DFT results

r2SCAN+U and HSE06 gives V2F7 (C2/c) a strongest infrared line of 477 cm-1, a strongest infrared line's intensity of 1164 km/mol, a total infrared intensity of 4128 km/mol and a highest polar longitudinal frequency of 834 cm-1. DFT-r2SCAN gives B₂F₁₀HPr (P2₁/m, No. 11) a strongest infrared line of 3288 cm-1, a strongest infrared line's intensity of 2331 km/mol, a total infrared intensity of 8620 km/mol and a highest polar longitudinal frequency of 3342 cm-1. DFT-r2SCAN gives BaBi₂O₆ (P-31m, No. 162) a computed least direct gap with spin-orbit coupling of 2.01 eV. Experimentally, BaBi2O6 (P-31m) has a band gap of 1.93 eV (PbSb2O6 type). DFT-r2SCAN predicts that K2NiF4-type F₄K₂Zn has a rms displacement along one axis at 0 K (K) of 0.060 Å, a rms displacement along one axis at 0 K (Zn) of 0.041 Å and a rms displacement along one axis at 0 K (F) of 0.070 Å. r2SCAN+rVV10 and r2SCAN predicts that Cs2SeCl6 (Fm-3m) has a strongest infrared line of 258 cm-1, a strongest infrared line's intensity of 1485 km/mol, a total infrared intensity of 1636 km/mol and a highest polar longitudinal frequency of 309 cm-1. r2SCAN and r2SCAN+rVV10 gives CdS (R3m) a refractive indices for light polarised (across c) of 2.325 and a refractive indices for light polarised (along c) of 2.335. Experimentally, CdS (P63mc) has a refractive index of 2.44 (at 630 nm, in the basal plane). Experimentally, CdS (hexagonal, point group 6mm, P63mc) has a refractive index of 2.519 (single crystal, at 589 nm, along c). PBEsol with spin–orbit coupling predicts that NiAs-type ScTe (P63/mmc) has a phonon energy below which half of the resistivity at 77 K lies of 9.9 meV. r2SCAN+rVV10 gives AsCuIn₂Te₂ (I-4m2, No. 119) a rms displacement at 298 K (Cu, c) of 0.138 Å, a rms displacement at 298 K (Cu, perpendicular to c) of 0.130 Å, a rms displacement at 298 K (In, c) of 0.116 Å, a rms displacement at 298 K (In, perpendicular to c) of 0.116 Å, a rms displacement at 298 K (As, c) of 0.111 Å and a rms displacement at 298 K (As, perpendicular to c) of 0.107 Å. DFT-r2SCAN predicts that BaCu₂O₄Sr (Amm2, No. 38) has a rms displacement at 298 K (Cu, a) of 0.070 Å, a rms displacement at 298 K (Cu, b) of 0.102 Å, a rms displacement at 298 K (Cu, c) of 0.070 Å, a rms displacement at 298 K (O, a) of 0.088 Å, a rms displacement at 298 K (O, b) of 0.127 Å and a rms displacement at 298 K (O, c) of 0.079 Å. DFT-r2SCAN predicts that pseudobrookite-type MgO₅Ti₂ (for T = 600 K) has a lattice thermal conductivity of 5.0 W/(m K), an isotopically pure lattice thermal conductivity of 5.0 W/(m K), a lattice thermal conductivity in 100 nm grains of 3.8 W/(m K), a lattice thermal diffusivity of 1.5 mm²/s, an isochoric heat capacity of 3.34 MJ/(m³ K) and a heat capacity weighted anharmonic linewidth percent of frequency of 6.7. DFT-r2SCAN gives CsCu₃Dy₂S₅ (Cmcm, No. 63) (remark: has imaginary modes) an electronic permittivity of 7.03, a refractive index of 2.65, a birefringence of 0.085, a reflectance below the gap of 0.204, an electronic polarisability of 37.1 Å³ per formula unit and a highest polar longitudinal frequency of 352 cm-1. DFT-HSE06 gives Ca₃MnN₃ (P6₃/m, No. 176) an electronic permittivity of 5.98, a refractive index of 2.45, a birefringence of 0.272, a reflectance below the gap of 0.176 and an electronic polarisability of 16.6 Å³ per formula unit. DFT-r2SCAN predicts that ZrAuIn (F-43m) has a highest polar longitudinal frequency of 185 cm-1. r2SCAN with spin–orbit coupling predicts that CaP₂Sr (P-62m, No. 189) (remark: The undoped crystal's own electrons and holes change the coefficient by 10 μV/K or more up to 10¹⁹ per cm³ at 900 K, and the second set's often at heavier doping and lower temperature too. Those values hang on the gap, and on giving electrons and holes the same relaxation time. r2SCAN usually makes a gap too narrow. HSE06 gives these bands a gap of 1.11 eV) has a undoped Seebeck coefficient (600 K) of -163 μV/K and a undoped Seebeck coefficient (900 K) of -133 μV/K. DFT-HSE06 gives Zr 3d5/2 core-level photoemission in O₃PbZr (Amm2, No. 38) a binding energy from the valence band top of 178.16 eV. r2SCAN with spin–orbit coupling predicts that electron transport in Al₂GaSb₃ (Cc, No. 9) (remark: The undoped crystal's own electrons and holes change the coefficient by 10 μV/K or more up to 10¹⁸ per cm³ at 900 K, and the second set's often at heavier doping and lower temperature too. Those values hang on the gap, and on giving electrons and holes the same relaxation time. r2SCAN usually makes a gap too narrow. HSE06 gives these bands a gap of 1.35 eV) has a Seebeck coefficient at 300 K (doping 1e+18 per cm³) of -553 μV/K, a Seebeck coefficient at 300 K (doping 1e+19 per cm³) of -356 μV/K, a Seebeck coefficient at 300 K (doping 1e+20 per cm³) of -170 μV/K and a Seebeck coefficient at 300 K (doping 1e+21 per cm³) of -48 μV/K.